CuGaSSe (space group I2_12_12_1), 3 + 3 superlattice
functional: DFT (PBEsol)
remark: doubtful: the gap is so narrow that the bands may be inverted
mean electron effective mass: 0.05 m_e

HfZrS2Te2 (space group Pm)
functional: DFT (PBEsol)
density of states within about 0.4 eV of the Fermi level: 0.233 states/eV per atom

Li2Rb2SSe (space group P4mm), 1 + 1 superlattice
functional: r2SCAN meta-GGA
formation energy: -1.4 eV/atom

Al2AsSb (space group Pmn2_1), 2 + 2 superlattice
functional: PET-MAD-S 1.6 (machine-learned potential)
shear modulus (Hill average): 33.47 GPa
Young's modulus (Hill average): 84.18 GPa
Poisson's ratio (Hill average): 0.258
Vickers hardness (empirical estimate): 5.054 GPa
longitudinal speed of sound in a polycrystal: 5.067 km/s
transverse speed of sound in a polycrystal: 2.896 km/s

ZrTiGe2 (space group Pmma)
functional: DFT (PBE)
density of states within about 0.4 eV of the Fermi level: 0.538 states/eV per atom

Bi2S3, 2D sheet
functional: rev-vdW-DF2
ionization energy: 6.6 eV

AsMn2P (space group Pmc2_1), 1 + 1 superlattice
functional: WC
density of states within about 0.4 eV of the Fermi level: 0.588 states/eV per atom
spin polarisation near the Fermi level: -44.23 %
largest spin moment on one atom: 1.587 μB

GeLa2Pt2Si (space group Pmm2), 2 + 2 superlattice
functional: DFT (PBE)
density of states within about 0.4 eV of the Fermi level: 0.673 states/eV per atom

Bi2GeTe4, 2D sheet
functional: HSE06 hybrid DFT
remark: doubtful
electron affinity: 4.1 eV

K2NbO6Ta (space group R3m)
functional: DFT (PBE)
formation energy: -2.6 eV/atom

AlInN3Sc (space group P3m1)
functional: DFT (PBEsol)
hole mass (harmonic mean over directions): 0.697 m_e

GeO4PbZn2 (space group P4mm), 1 + 1 superlattice
functional: rev-vdW-DF2
formation energy: -1.1 eV/atom

TlGaSeTe, sheet, two layers, turned 180°, Te over a hollow
functional: PBE+D3(BJ)
lattice constant a: 4.080 Å
mean distance to the nearest neighbour: 2.659 Å
height between the outermost atoms: 13.46 Å
spacing of the two layers' centres: 8.179 Å

BiGeSbTe4, 2D sheet, two layers, turned 180°, Te over Te
functional: rev-vdW-DF2
calculated band gap: 0.0 eV

Se2Ti, 2D sheet, two layers, turned 180°, Se over a deeper Se
functional: r2SCAN meta-GGA
density of states within about 0.2 eV of the Fermi level: 0.265 states/eV per atom

Mo2OP2 (space group R-3m)
functional: DFT (PBEsol)
density: 5.062 g/cm³
mean distance to the nearest neighbour: 2.075 Å
lattice constant a: 4.040 Å
lattice constant c: 18.79 Å
mean distance from P to its 4 nearest neighbours: 2.376 Å